DFT results

Within r2SCAN, SrCu2Se2 in C2/c is found to have a me* of 0.39 m₀. Within rev-vdW-DF2, Ga₄Se₃S in Cm (+1.5% shear strain between [010] and [100]) is found to have a me* of 0.12 m₀. Within LDA, C₁₉H₁₄F₆N₂ in P-1 (at 1.5 GPa) (remark: doubtful) is found to have a me* of 7.89 m₀. Within HSE06, In4GeSb2Se in I-42m (remark: doubtful: the gap is so narrow that the bands may be inverted) is found to have a me* of 0.02 m₀. Within r²SCAN+D3(BJ), C4H4GaI3N2 in P-1 (-2.4% biaxial strain in the (010) plane) is found to have a me* of 4.35 m₀. Within r2SCAN, Mg₄KPAs₂ in P4/mmm (at 4 GPa) (remark: doubtful) is found to have a me* of 0.32 m₀. NaAg2PCl6 in R3 was studied in r²SCAN+D3(BJ) (remark: doubtful), where its me* equals 1.61 m₀. β-iron disilicide (+3% biaxial strain in the (100) plane) was studied in r2SCAN (remark: doubtful: two programs disagree under PBEsol), where its me* equals 2.75 m₀. Within MGGAC, CuAsO4 in C2/m (remark: doubtful) is found to have a me* of 4.84 m₀. Within PBEsol, Bi₂Ba₄Se in I4/mmm (remark: doubtful: the gap is so narrow that the bands may be inverted) is found to have a me* of 0.07 m₀. WV₂O₈ in Cmm2 (+1% biaxial strain in the (001) plane, other dimensions held) was studied in PBEsol, where its me* equals 0.79 m₀. Within PBEsol, sodium bismuth titanate in R3 (+2.4% biaxial strain in the (0001) plane) is found to have a me* of 0.77 m₀. Within rev-vdW-DF2, Sn₂Ge₂SeTe₃ in Pm (+1.6% uniaxial strain along [010], other dimensions held) (remark: doubtful) is found to have a me* of 0.19 m₀. Within r2SCAN, Pb₂Te₃ in C2/c (remark: doubtful) is found to have a me* of 0.23 m₀. Ga₂STe₂ in Imm2 (-1.5% biaxial strain in the (100) plane) was studied in PBEsol, where its me* equals 0.27 m₀. Li₂TeCl₆ in P-31c was studied in HSE06+D3(BJ), where its me* equals 1.41 m₀. C2H4N2Se2 in P21/c was studied in rVV10, where its me* equals 1.10 m₀. Within rVV10, C₇H₆N₄Se₃ in P-1 (on the lattice of C7H6N4S3) (remark: doubtful) is found to have a me* of 1.68 m₀. Within LMBJ, beta-tridymite SiO2 in P63/mmc is found to have a me* of 0.60 m₀. Experimentally, SiO2 (amorphous) has an electron mass of 0.5 m_e (film, tunnelling effective mass, thermally grown thin oxide, Fowler-Nordheim tunnelling). Within LMBJ, BiHgBaNa in F-43m is found to have a me* of 0.22 m₀. Within revTPSS, SiP2O7 in P63/m (+1% biaxial strain in the (0001) plane) is found to have a me* of 0.53 m₀. Within rVV10, C6H8N8O8 in C2/m (at 6 GPa) (remark: doubtful: the cell isn't fully relaxed) is found to have a me* of 1.19 m₀. C₄Br₄S₃ in P-1 (-1.5% biaxial strain in the (010) plane) was studied in rVV10 (remark: doubtful), where its me* equals 1.32 m₀. C₄H₁₀N₂O₄ in Pccn (-2% biaxial strain in the (010) plane) was studied in r²SCAN+D3(BJ), where its me* equals 3.18 m₀. Ti₃La₄O₁₂ in R-3 (+1.6% biaxial strain in the (0001) plane) was studied in PBEsol (remark: doubtful), where its me* equals 2.15 m₀. Within TPSS, Ga3Al2P4As in R3m (+1% biaxial strain in the (0001) plane) is found to have a me* of 0.36 m₀. Cu2InGaTe4 in I-42m was studied in r2SCAN (remark: doubtful: the gap is so narrow that the bands may be inverted), where its me* equals 0.16 m₀. Within LDA, Ga₂Li₂Se₃Te in C2 is found to have a me* of 0.22 m₀. Within PBEsol, InAuGeSe₂S₂ in C2 is found to have a me* of 0.10 m₀. Nb₂LiKS₆ in R3 (+1% biaxial strain in the (10-10) plane) was studied in r2SCAN (remark: doubtful), where its me* equals 1.23 m₀. Al₇N₂P₅ in I-4m2 (on the lattice of Ga7N2P5) was studied in r2SCAN, where its me* equals 0.28 m₀. Within PBEsol+D3, C₃H₃N₇S₃ in P-1 (at 4.5 GPa) (remark: doubtful) is found to have a me* of 0.88 m₀.